Q: What does optB88-vdW//rev-vdW-DF2 give for N/Ti-terminated TiN(100) with adsorbed Ti(NH₂)(HI)I₃ (remark: the same calculation in rev-vdW-DF2 missed its lab check; a pose with a barely broken bond is lower; some starts fell apart, so it may be short-lived)?
A: The formation energy taking Ti(s), HI(g), NH₃(g) and H₂(g) as the reference states is -7.40 eV.

Q: What does r2SCAN on r2SCAN+rVV10 geometries give for a C atom (in CH3; bonded to 3 H, and to Al of the surface) of reacted InMe3 (split into C2H6In (on F) and CH3 (on Al)) on amorphous Al2O3 with 7.2 F per nm² (coverage 0.90 per nm²) (remark: one small patch, and a learned potential made the glass; the surface is metastable, as it has a lower form; other products may be lower)?
A: The ground-state q_Bader(C) is -0.73 e, the atoms-in-molecules (AIM) charge on C with the core vacancy present and its charge counted is -1.39 e and the extra electrons in the adsorbate's Bader volumes with the core hole relative to the ground state (overestimate of charge transfer) is 0.17.

Task: estimate the r2SCAN+rVV10 result for the reaction O-H* + Hf(NMe2)4 → O-Hf(NMe2)3* + HNMe2 (Hf(NMe2)4 = tetrakis(dimethylamido)hafnium) at a full inhibitor layer of 3-hexyne (bound by hexyne + H* → C6H11*; 2.5 per nm²) on a-HfO₂ (6.7 OH/nm²) (1.19 nm² cell) (remark: not checked against measurements; a surface atom is drawn up, over an unknown barrier; one patch of a glass that a learned potential made).
Answer: reaction energy with the products still adsorbed, referenced to the separated reactants -0.17 eV and ΔE, separated reactants → separated products 0.34 eV

Q: What does rev-vdW-DF2//r2SCAN+rVV10 give for the reaction Hf-O-H* + AlMe3 → Hf-O-AlMe2* + CH4 (next cycle's ligand exchange; following O-H* + HfCl4 → O-HfCl3* + HCl and then O-HfCl3* + H2O → O-HfCl2(OH)* + HCl and then O-HfCl2(OH)* + H2O → O-HfCl(OH)2* + HCl and then O-HfCl(OH)2* + H2O → O-Hf(OH)3* + HCl; the grafted Hf is bonded to one O and one OH of the surface) on α-cristobalite SiO₂(101) surface with a single-silanol density of 4.9 nm⁻² (1.63 nm² cell) (remark: r2SCAN+rVV10 missed its lab check on barriers)?
A: The activation barrier relative to the adsorbed state is 0.62 eV, the transition-state energy relative to the separated reactants is -0.72 eV, the barrier for the back reaction of the adsorbed products is 1.44 eV and the overall kinetic barrier for reaction and desorption (largest cumulative climb between any state and a later one) is 0.62 eV.

Q: What does TASK give for interstitial-type H defect near the boundary of non-crystalline ZrO₂ on non-crystalline Al₂O₃ (2.8 Å into the amorphous ZrO2 from interface 1, bonded to 1 O at charge +1, bonded to 2 Zr at charge -1) (remark: one site in one model; a metastable level in HSE06; the H stays a proton, with its electrons on the stack's own atoms; the same calculation in HSE06 missed its lab check)?
A: The thermodynamic transition level ε(0/-1) relative to the valence band maximum of amorphous ZrO₂ is 2.71 eV.

Task: estimate the r2SCAN+rVV10 result for the reaction SiH2(g) → SiH2* (addition to dangling bonds; the Si atom bridges the two sites) at two neighbouring atoms of a step's edge (bare Si and bare Si) on otherwise H-passivated Si(001)-2×1 surface with non-rebonded SB steps (4.73 nm² cell) (remark: not checked against measurements; a structure isn't fully relaxed; its electronic state is in doubt; one of the step's bonds has already formed).
Answer: ΔE_ads before reaction (negative if bound) -2.73 eV

Task: estimate the r²SCAN result for chromium on the magnesium site in magnesium aluminium oxide spinel.
Answer: closest chromium–oxygen distance, charge state 0 1.98 Å, magnitude of the Cr displacement from its lattice site for defect charge 0 0.01 Å, closest chromium–oxygen distance, charge state -1 2.06 Å and magnitude of the Cr displacement from its lattice site for defect charge -1 0.03 Å

Task: estimate the ωB97X-D3(BJ) result for gaseous HfMeF⁺ (doublet, cation of: fluoro(methyl)hafnium).
Answer: E_ZPE 0.976 eV, lowest harmonic vibrational frequency 90 cm-1 and highest harmonic frequency ω_max 3120 cm-1

Task: estimate the r2SCAN with half a core hole result for an O atom (neighbours In at 2.09 Å (which has 6 O), In at 2.09 Å (6 O), In at 2.16 Å (6 O)) in a-InGaZnO₄ (low density, 5.53 g/cc) (defect-free, quenched sample 3, 1 eV broadening, energy scale calibrated to ZnO's measured peak) (remark: such values missed their lab check; a learned potential made the glass).
Answer: O K-edge XANES onset energy at σ = 0.25 Mb 531.26 eV, O K-edge XAS centroid (528–548 eV) 538.32 eV, O K-edge XAS peak position (1st of 3 peaks) 533.4 eV, O K-edge absorption peak energy (2nd of 3 peaks) 538.9 eV and O K-edge photoabsorption peak location (no. 3 of 3) 546.7 eV

Task: estimate the r2SCAN + a Boltzmann size-effect model result for L12 Cu₃Pt ((110) top surface, current along [001], single crystal with fully diffuse surfaces) (remark: not checked against measurements; its bulk resistivity comes from a calculation that missed its lab check).
Answer: 295 K resistivity of a 5 nm-thick film 10.1 μΩ·cm, 295 K resistivity of a 10 nm-thick film 6.91 μΩ·cm and 295 K resistivity of a 20 nm-thick film 5.10 μΩ·cm

Q: What does PBEsol give for wurtzite AlN containing 8.33 at.% gadolinium relative to total cations ((0001) film at 0% biaxial strain, one quasi-random Al44Gd4N48 cell) (remark: not checked against measurements)?
A: The κ⊥ (static, perpendicular to c, fixed strain) is 9.09 and the static dielectric tensor component ε33 at fixed strain is 11.00.

Task: estimate the ωB97M(2)//PBE0-D3(BJ) result for the gas-phase reaction GeCl3(NHiPr) → GeCl3(NH2) + propene (remark: not checked against measurements).
Answer: ΔH‡ (298 K), one step 288.3 kJ mol⁻¹